Calculated properties

| formula | space group | case | method | remark | result |
|---|---|---|---|---|---|
| lanthanum silver copper germanide LaAgCuGe2 | I-4m2, #119 | neutral interstitial lanthanum, periodic cell with 25 atoms | r2SCAN meta-GGA | - | density of states within about 0.4 eV of the Fermi energy 0.299 states/eV per atom |
| Fe5Ni6Cu intermetallic | Cmmm, #65 | (010) surface, 10.5 Å slab | r2SCAN meta-GGA | - | calculated electronic band gap 0.00 eV |
| Al4PAsSb2 | Pmm2, #25 | selenium on the phosphorus site, 1/4 substitution | r2SCAN+D4 | - | calculated max. energy gap near EF 0.906 eV; calculated HOMO-LUMO energy gap ΔEHL 0.000 eV |
| Sc2NO | C2/c | (001) surface, 4.4 Å film | WC | doubtful: it includes the strain energy of another functional's geometry | surface energy σ 1.53 J/m2 |
| (010)-oriented Ba2GeO2S2 surface | P21/m, #11 | 9.2 Å slab | HSE06 hybrid DFT | - | calculated direct gap Eg,dir 4.287 eV |
| zirconium iron nickel silicide ZrFeNiSi2 | I-4m2, #119 | neutral iron vacancy, periodic cell with 25 atoms | HSE06 hybrid DFT | - | density of states within about 0.4 eV of the Fermi energy 0.294 states/eV per atom |
| KNa2BiBr6 | R3 | neutral K interstitial, 30-atom cell | r2SCAN meta-GGA | - | calculated max. energy gap near EF 2.090 eV; calculated HOMO-LUMO energy gap ΔEHL 1.062 eV |
| calcium ruthenium rhodium oxide Ca2RuRhO6 | C2/m, #12 | - | DFT (PBEsol) | - | shortest interatomic contact 1.907 Å |
| In5Ga3As4Sb4 | P1, #1 | neutral antimony vacancy (site 4 of 4), periodic cell with 32 atoms | MS-PBEl | - | calculated HOMO-LUMO energy gap ΔEHL 0.000 eV |
| zirconium molybdenum nitride ZrMoN2 | R-3, #148 | scandium on the zirconium site (site 2 of 2), 1/12 substitution | r2SCAN+SOC | - | density of states within about 0.4 eV of the Fermi energy 0.307 states/eV per atom |
| KNaTaNbO6 | Pmmm, #47 | - | DFT-LDA | doubtful: it includes the strain energy of another functional's geometry | mixing energy relative to KNaNb2O6 and KNaTa2O6 in the P4/mmm structure 0.264 meV per atom |
| Sr4Ag | Pm-3m | neutral H interstitial, 35-atom cell | r2SCAN meta-GGA | - | density of states within about 0.4 eV of the Fermi energy 0.953 states/eV per atom |
| (110)-oriented Hf3SiN surface | Cmcm, #63 | 6.4 Å slab | HSE06 hybrid DFT | - | workfunction 3.54 eV |
| Ti3W4 intermetallic | R-3m, #166 | - | HSE06 hybrid DFT | doubtful: it includes the strain energy of another functional's geometry | enthalpy of formation 0.02 eV per atom |
| NbWMo2 intermetallic | Immm, #71 | (100) surface, 11.1 Å slab | HSE06 hybrid DFT | - | calculated electronic band gap 0.00 eV |
| lanthanum iridium germanide LaIrGe2 | Cmcm, #63 | (001) surface, 6.6 Å slab | r2SCAN meta-GGA | - | average nearest-neighbor distance ⟨dNN⟩ 2.640 Å; height difference between the highest and lowest nuclei in the film 4.544 Å; shortest interatomic contact 2.425 Å |
| cesium strontium bromide CsSrBr3 | R3c, #161 | (11-20) surface, 16.7 Å slab | SCAN+rVV10 | - | ionisation energy 6.86 eV |
| TaNiAgAl intermetallic | F-43m, #216 | gold on the nickel site, 1/8 substitution | MACE-MPA-0 (machine-learned potential) | - | substitution energy E_sub 0.40 eV |
| tantalum niobium tungsten sulfide Ta2NbWS8 | P-6m2, #187 | iron on the tungsten site, 1/4 substitution | HSE12 | - | net magnetic moment of the simulation cell (spin only) 2.222 Bohr magnetons; maximum site-projected spin moment 3.721 Bohr magnetons |
| strontium titanium platinum oxide Sr2TiPtO6 | I4/m, #87 | gallium on the platinum site, 1/4 substitution | DFT (PBEsol) | - | substitution energy E_sub -3.09 eV |
| Cd3HgSeTe3 | Cm | (010) surface, 9.1 Å film | HISS | - | EA 3.92 eV |
| GdNi4As2 | P42/mnm | (100) surface, 10.8 Å film | PBEsol+U | - | magnetic moment 1.06 Bohr magnetons per atom |
| alpha-GeTe | R3m, #160 | chromium on the germanium site, 12.5% Cr-doped | MGGAC | - | net magnetic moment of the simulation cell (spin only) 3.999 Bohr magnetons; maximum site-projected spin moment 3.918 Bohr magnetons |
| InGa4P4As | Imm2, #44 | tin on the gallium site (site 3 of 4), 1/12 substitution | r2SCAN meta-GGA | - | substitution energy E_sub 1.95 eV |